HSE06+D3(BJ) gives substitutional sulfur on the tellurium site (STe) (site 1 of 4) in ordered Hf₀.₅Zr₀.₅TaTe₄ [P-3m1] (1 out of 24) an energy of substitution of -0.86 eV.

DFT (LDA) gives Se substituting for Te (site 2 of 2) in ScTe [P63/mmc] (1 in 16) an energy of substitution of -0.62 eV.

r2SCAN+SOC gives substitutional hafnium on the yttrium site (HfY) in Y₂Pd₆P₃ [P31m] (1 out of 6) (remark: doubtful: it includes the strain energy of another functional's geometry) an energy of substitution of 1.90 eV.

DFT (PBEsol) predicts that substitutional platinum on the germanium site (PtGe) (site 2 of 2) in GeS₂ [Fdd2] (1 out of 12) has an energy of substitution of 2.14 eV.